Computed values

Within PET-OMat-S (machine-learned potential), Na₈Se₃S (space group Pm3̄m) is found to have a formation energy from the elements of -1.07 eV/atom.

Cu2BrI (space group P42cm) was studied in MS2 (remark: doubtful: it includes the strain energy of another functional's geometry), where its formation energy from the elements equals -0.11 eV/atom.

ScNbO₄ (space group Pnc2) was studied in DFT-LDA (remark: doubtful: it includes the strain energy of another functional's geometry), where its formation energy from the elements equals -3.48 eV/atom.

Within RPA@r²SCAN, La₂N (space group P3̄m1) is found to have a formation energy from the elements of -0.83 eV/atom.